Calculated properties

[DFT-LDA] hexagonal CoAg(11-20) in P-6m2, No. 187, 6.7 Å film: work function = 4.41 eV
[PBE+rVV10L] tetragonal Ni2B(101) in I4/mcm, No. 140, 6.4 Å film: work function = 4.97 eV
[DFT (PBE)] CrAu4 in I4/m, (110) surface, 9.3 Å film: work function = 5.01 eV
[DFT (PBE)] tetragonal Li2CaSi(110) in P4/mmm, No. 123, 10.0 Å film: work function = 3.20 eV
[rev-vdW-DF2] Ta2NbGe6, (001) film, about 14 Å thick ({0001} on the underlying hexagonal axes), with Ti for the outermost Ta: work function = 4.46 eV
[WC] BaPtSi3 in I4mm, (100) surface, 6.6 Å film: work function = 3.38 eV
[DFT (PBE)] ZrNbBSi in R3m, (11-20) surface, 6.8 Å film: work function = 4.03 eV
[DFT (r2SCAN)] Cu3Au-type HfRh3(111), 9.1 Å film: work function = 4.55 eV
[DFT (PBEsol)] Rb2Pd3Se4 in Fddd, (010) surface, 5.5 Å film: work function = 3.62 eV
[DFT (PBEsol)] tetragonal CoAgAl2(110) in P4/mmm, No. 123, 8.1 Å film: work function = 4.79 eV
[DFT (PBE)] monoclinic TaAsP(100) in C2/m, No. 12, 11.9 Å film: work function = 4.66 eV
[DFT (PBE)] trigonal Zr2CN(10-10) in P-3m1, No. 164, 8.4 Å film: work function = 3.05 eV
[optB88-vdW] 1T-TiSe2 in P-3m1, No. 164, sheet, 3 layers: work function = 5.62 eV
[DFT (PBEsol)] CrB-type NiB(001), 7.4 Å film: work function = 5.27 eV
[RPBE+D3] CrB-type BaPb in Cmcm, (001) surface, 14.4 Å film: work function = 2.84 eV
[DFT-LDA] 3R-NbS2, sheet, 3 layers (remark: doubtful: the result may have an error that comes from the set-up or the analysis): work function = 6.38 eV
[DFT (PBEsol)] orthorhombic TiPtSi2(100) in Pmn21, No. 31, 7.1 Å film: work function = 3.85 eV
[DFT-LDA] tetragonal PtZnAl4(100) in I422, No. 97, 12.3 Å film: work function = 4.44 eV
[DFT (PBEsol)] hexagonal HfN(10-10) in P63/mmc, No. 194, 10.8 Å film: work function = 3.82 eV [measured: HfN (Fm-3m): work function 3.7 eV]
[DFT (PBE)] hexagonal IrPtAu2(11-20) in P-6m2, No. 187, 5.5 Å film: work function = 5.27 eV
[DFT-LDA] C14 Laves phase TiFe2(10-10), 7.9 Å film: work function = 4.34 eV
[DFT (PBEsol)] orthorhombic BaZrGe2(100) in Pmn21, No. 31, 5.8 Å film: work function = 2.58 eV
[DFT-LDA] B1 CdS(110), 9.5 Å film: work function = 4.94 eV [measured: CdS (wurtzite, P63mc): work function 4.4 eV (n-type)]
[DFT (PBEsol)] NiSi in Pmmn, (010) surface, 8.2 Å film: work function = 4.94 eV [measured: NiSi (Pnma): work function 4.82 eV]